Zn2SnO4 (P4122) with Ti on 12.5% of the Sn sites (1.5×10²¹ cm⁻³), periodic array of neutral dopants, at the undoped r2SCAN lattice, no spin-orbit coupling | TASK on r2SCAN geometries (remark: not checked against measurements) | first moment of the second-lowest Ti d-derived conduction-band level, measured from the VBM 6.10 eV | lowest energy of the second-lowest Ti d-like level lying in the conduction band, measured from the valence-band maximum 5.83 eV | maximum energy of the second-lowest Ti d level within the conduction band above the VBM 6.54 eV | filling fraction of the second-lowest-lying Ti d state in the conduction band 0.0 % | fraction on the titanium atom of the second-lowest Ti d level in the conduction band 47 %